r2SCAN+U gives Sr3LaNi2O8 (Amm2) a shear modulus of 77.8 GPa, a Young's modulus of 196 GPa, a Poisson ratio of 0.26, a density of 5.98 g/cm³, a hydrostatic bulk modulus of 134 GPa and a universal anisotropy index of 0.09.

r²SCAN gives orthorhombic LaRh5Sn2 (Immm) a states at the Fermi level of 0.67 per eV per atom.